DFT results

## Os2Al3 (I4/mmm), interstitial Al
PBEsol + transition-state theory with r²SCAN vibrations results
remark: the same calculation in r2SCAN missed its lab check on diffusion in compounds; the barrier is too low for transition-state theory; uses lower magnetic states in which it wasn't relaxed
lg D of the defect itself, ⊥ c, 300 °C, D in cm² s⁻¹: -3.5

## neutral Ir atom interacting with a neutral Pb atom in vacuum, lowest-energy electronic solution found, classical scattering integral over the repulsive part of the pair potential, energy as ECM
scalar-relativistic CCSD(T) results
remark: not checked against measurements
diffusion cross-section Q⁽¹⁾ at E = 100 eV: 6.06 Å²
diffusion cross-section Q⁽¹⁾ at E = 300 eV: 4.05 Å²

## [Zn(H2O)6]²⁺ + C2H3N3 ⇌ [Zn(C2H3N3)(H2O)5]²⁺ + H2O in water, ligand, in any protonation state: 1,2,3-triazole
PBE0-D3(BJ)/SMD//B3LYP-D4 with 12 explicit outer waters results
remark: the same calculation in ωB97M-V/SMD missed its lab check; the method's mean absolute error on like measurements is 2.2 log units
log K for binding at 25 °C: 2.1

## gaseous InMe(OMe), name: methoxo(methyl)indium
ωB97M-V without VV10//ωB97X-D3(BJ) results
electric dipole moment: 1.76 D

## thermal ALD of Ru on Ru(10-15) from Ru(dmbd)(CO)3, then HCOOH, doses: 10 Pa for 2 s then 100 Pa for 10 s, with 5 s purges, dmbd: 2,3-dimethylbutadiene
a mean-field microkinetic model on r²SCAN+rVV10//rev-vdW-DF2 (worse than guessing on published processes) results
remark: this model missed its lab check; every site acts as a step edge in the model; the model has no sink for the precursor's carbon, so any that stays limits growth; self-limited growth
net growth per cycle (GPC) of Ru at 300 °C: 1.8 atoms/nm²
net growth per cycle (GPC) of Ru at 400 °C: 3.2 atoms/nm²

## otherwise H-covered Ge(001)-2×1, reaction SiH2* → Si* + H2(g) (elimination from an adsorbed fragment; the group's H leaves with one of its own H atoms) bridging the two atoms of one dimer (Ge and Ge), 2.56 nm² cell
r²SCAN+rVV10 results
remark: the saddle covers only part of the step
E_ZPE(TS) − E_ZPE(initial state): -0.07 eV

## initially bare Si0.5Ge0.5(100), with buckled dimers (p(2×2)), after adsorbing 9.8 Br per nm², removal of one surface atom as SiBr3(g), lateral cell area of 1.23 nm²
HSE06//r²SCAN+rVV10 results
remark: not checked against measurements; a rebuilt layer, which a real surface needn't reach; an upper bound; one random arrangement of the alloy
minimum removal energy over the sites sampled, any ligands coming from the surface: 1.32 eV

## B-Ta2O5 (C2/c), Ru on Ta's site
r2SCAN results
Q_Bader(Ru), q = -3: 1.44 e

## elementary step CH2CHCH* → CHCHCH* + H* at the Al/Co-terminated (110) surface of CoAl
rev-vdW-DF2 results
remark: this method missed its lab check
reaction barrier measured from the adsorbed reactant: 0.41 eV

## interstitial-type H defect near the boundary of non-crystalline SiO2 on non-crystalline InGaZnO4, d = 4.0 Å from interface 2 into a-InGaZnO4, bonding: 1 O (q = +1), 1 Ga (q = -1)
TASK results
remark: one site in one model; its depth differs with its charge; the same calculation in HSE06 missed its lab check
effective correlation energy U for defect charge q = 0: -4.65 eV

## bare TiN (100) substrate, O atom (bonded to C, and to Ti of the surface; O-C 1.22 Å, O-surface Ti 2.14 Å; one of 2 alike) of intact adsorbed tricarbonyl(2,3-dimethylbutadiene)ruthenium, surface coverage 0.86 nm⁻²
r²SCAN ΔSCF on r²SCAN+rVV10 geometries results
remark: its lab check passed, but had no case like this
BE(O 1s) relative to the Fermi edge with single-line experimental calibration: 532.38 eV

## amorphous Ga2O3 (a-Ga2O3), Ga atom (bonded to 4 O; to 5 O without the defect; 2.11 Å from the defect) at an O vacancy holding one H (charge +1; as H on metal; the missing O was bonded to 3 Ga; nearest metals Ga at 1.7 Å, Ga at 1.9 Å, Ga at 2.1 Å, Ga at 3.3 Å and Ga at 3.4 Å)
r2SCAN results
remark: such values missed their lab check; a learned potential made the glass
C_Q(⁷¹Ga): -27.5 MHz
asymmetry parameter η of the electric field gradient tensor: 0.44

## monoclinic HfO2 (P21/c), Li on Hf's site, charge -3
HSE06 results
remark: rough, as an atom is too loosely held to be harmonic
Li–O stretching force constant for the 7th nearest O atom: -0.9 eV/Å²

## amorphous Cu65P35, melt-quenched, atoms at rest
PBEsol + Kubo-Greenwood results
remark: the same calculation in r2SCAN missed its lab check on glasses; a learned potential made the glass
residual resistivity: 218 μΩ·cm

## h-BN (P6_3/mmc, No. 194), Nb_{B} center
HSE06 results
remark: less sure for a partly filled d or f shell; the host's gap may be too narrow
charge-state transition level (2+/1+) referenced to the VBM: 1.42 eV
charge-state transition level (2+/1+) under the CBM: 4.09 eV
charge-state transition level (1+/0) referenced to the VBM: 2.80 eV
charge-state transition level (1+/0) under the CBM: 2.72 eV
charge-state transition level (0/1−) referenced to the VBM: 4.47 eV
charge-state transition level (0/1−) under the CBM: 1.05 eV

## B in place of one Si atom in the top plane of the Mo/Si-terminated tetragonal MoSi2(110) surface, B moves off-site on relaxation
rev-vdW-DF2 results
remark: this method missed its lab check on pure metals
formation energy of substitutional B at the Si site relative to BH3(g) − 3/2 H2(g) and Si(s): 0.18 eV
segregation energy E_seg with respect to the same type of site at a depth of 4.5 Å (negative if this site is favoured): -0.40 eV

## Sc-doped ZnO (P63mc, 6.25% of Zn sites substituted, 2.6×10²¹ cm⁻³), periodic dopants in the neutral charge state, lattice vectors of the r2SCAN-relaxed undoped host, spin-orbit effects omitted
HSE06 on r²SCAN geometries results
remark: not checked against measurements
ΔEV on doping (host-core aligned): -0.033 eV
Bloch spectral weight of the VB edge: 77 %
scandium character of the valence band edge: 0.1 %
shift of the conduction band minimum on doping, referenced to the host atomic cores: -0.217 eV
CBM spectral weight: 98 %
CBM weight on Sc: 2.3 %

## AlCl3 on unpassivated In0.5Ga0.5As(110), molecularly adsorbed at 0.69 per nm²
rev-vdW-DF2//r²SCAN+rVV10 results
remark: the same calculation in r2SCAN+rVV10 missed its lab check; the alloy is an ordered stand-in; counts from the monomer, though the vapour can be largely dimers
binding energy to the surface (negative if bound): -1.91 eV

## pristine copper (111) substrate, Cl atom (bonded to 3 Cu of the surface) of reacted SiMeCl3 (split into CH3Cl2Si (on Cu) and Cl (on Cu)), surface coverage 1.14 nm⁻²
PBEsol ΔSCF on r²SCAN+rVV10 geometries results
remark: not checked against measurements; other products may be lower
core-level Cl 2p3/2 binding-energy shift (relative to Cl bonded to Si in gaseous SiMeCl3, after adding the adsorbate-free surface's work function): -2.98 eV

## a free-standing (111) film of 5 cation layers cut from polar orthorhombic (Pca21) Hf0.5Zr0.5O2, polar axis c, Hf and Zr in alternate planes, at +1.5% biaxial strain, with 1 × (OH⁻ added on the positive face and H⁺ added on the negative face) per 47 Å² cell
r²SCAN+rVV10 results
remark: not checked against measurements
effective coordination number in cation layer 1, counted from the positively polarized surface: 5.7
effective coordination number in cation layer 2, counted from the positively polarized surface: 6.6
effective coordination number in cation layer 3, counted from the positively polarized surface: 6.7
effective coordination number in cation layer 4, counted from the positively polarized surface: 6.7
effective coordination number in cation layer 5, counted from the positively polarized surface: 5.8

## wurtzite AlN, H_{i}–N_{i} complex, ground-state structure at each charge state q
HSE06 results
remark: not checked against measurements
charge-state transition level (0/2−) referenced to the VBM: 4.39 eV
pressure coefficient of ε(0/-2) − EV: 4 meV/GPa
d(EC − ET)/dp, 0/-2 level: 40 meV/GPa

## otherwise H-passivated Si(110) surface, reaction GeCl4(g) → GeCl3* + Cl* (dissociative adsorption) at two bonded surface atoms (bare Si and bare Si), 1.25 nm² slab cell
rev-vdW-DF2//r²SCAN+rVV10 results
remark: not checked against measurements
E_ads of the unreacted molecule (negative = bound): -0.39 eV
E(product) − E(separated reactants): -2.83 eV

## the reaction SiClN(CH3)2* → SiN(CH3)2* + Cl* on Si-terminated tetragonal WSi2(112)
optB88-vdW//rev-vdW-DF2 results
remark: the same calculation in rev-vdW-DF2 missed its lab check
reaction barrier measured from the adsorbed reactant: 0.44 eV

## a-SiO2 (4.1 OH/nm²), reaction O-H* + MoO2Cl2 → O-MoO2Cl* + HCl at a full inhibitor layer of methanesulfonic acid (bound by MeSO3H + OH* → CH3SO3* + H2O; 3.4 per nm²), lateral cell area: 1.45 nm²
r²SCAN+rVV10 results
remark: not checked against measurements; one patch of a glass that a learned potential made; the slab has a lower form
TS energy relative to separated reactants: 1.41 eV
Ea from the adsorbed state: 2.04 eV
adsorbed-product state energy with respect to the isolated reactants: 0.27 eV
reaction energy to the fully separated products, referenced to the separated reactants: 0.62 eV

## C2H4 surface species on a Mo5Si3(110) slab with silicon termination
RPBE//rev-vdW-DF2 results
remark: the same calculation in rev-vdW-DF2 missed its lab check on binding energies
harmonic-oscillator adsorption free energy at 10 Pa, 200 °C: 0.33 eV
harmonic-oscillator adsorption free energy at 10 Pa, 300 °C: 0.58 eV
harmonic-oscillator adsorption free energy at 10 Pa, 400 °C: 0.82 eV

## aqueous [Ge(H2SiO4)(OH)4]²⁻ ion, trigonal bipyramidal, singlet, ligand bound by 1 O, protonated at O ×2; ligand, in any protonation state: silicate
ωB97M-V/SMD//B3LYP-D4 with no outer waters results
Wiberg bond index between Ge and the ligand O atom: 0.55
minimum germanium–hydroxide Wiberg bond index: 0.59
WBI_max(Ge–OH): 0.71

## amorphous In-Ga-Zn-O (In:Ga:Zn = 4:2:3), In atom (bonded to 6 O; 2.95 Å from the defect) at interstitial H (charge -1; as a hydroxyl; nearest metals Zn at 2.4 Å, In at 2.6 Å, In at 2.6 Å, In at 3.0 Å and In at 3.0 Å)
r2SCAN results
remark: not checked against measurements; a learned potential made the glass; it may ionize in a larger cell; metals trap two of the electrons, and in HSE06 such forms are almost never as stable as charge +1; includes a lasting rearrangement of the glass; without the cell's charged background, about 0.2 eV higher per unit of positive charge; with the core hole its sign may differ
initial-state In 1s core-level shift (CLS) from the mean In binding energy in the defect-free film: -0.10 eV
In 1s binding energy shift without final-state effects, relative to the same atom in the absence of the defect: -0.16 eV

## polar orthorhombic (Pca21) HfO2 with Te on 6.25% of the cation sites, stress-free, one quasi-random Hf30Te2O64 cell
r²SCAN+rVV10 results
effective coordination of Te atoms: 4.6
mean bond length around Te: 2.066 angstrom
effective coordination of Hf atoms: 6.8
mean bond length around Hf: 2.134 angstrom
effective coordination of O atoms: 3.4
mean bond length around O: 2.130 angstrom

## zb-Ga0.75Sc0.25N:Y with Y on 4.17% of cation sites, zero stress, one Ga34Sc12Y2N48 special quasirandom structure (SQS)
LDA results
remark: not checked against measurements
energy above the wurtzite phase: 59.4 meV per formula unit

## amorphous InGaZnO4 of low density (5.24 g/cm³), O atom (bonded to 2 In and 1 Zn; 2.73 Å from the defect) at interstitial H (charge -1; as H on metal; nearest metals Zn at 1.6 Å, Zn at 2.6 Å, Ga at 2.7 Å, Zn at 3.1 Å and In at 3.1 Å)
HSE06 on r²SCAN geometries results
remark: such values missed their lab check; a learned potential made the glass; usually not the lowest form at this charge
¹⁷O NMR quadrupolar coupling parameter C_Q: 5.84 MHz

## a-Al2O3 (7.2 OH/nm²), tricarbonyl(trimethylenemethane)ruthenium adsorbed on a full inhibitor layer of acetylacetone (enol) (bound by Hacac + OH* → C5H7O2* + H2O; 3.6 per nm²), lateral cell area: 1.11 nm²
HSE06-D3(BJ)//r²SCAN+rVV10 results
remark: not checked against measurements; one patch of a glass that a learned potential made; the slab has a lower form
molecular adsorption energy (negative if bound): -0.58 eV

## aqueous-phase [In(NH3)5(H2O)]3+, six-coordinate octahedral, total spin 0
B3LYP-D4/C-PCM with no outer waters results
harmonic wavenumber of the highest-frequency mode: 3812 cm⁻¹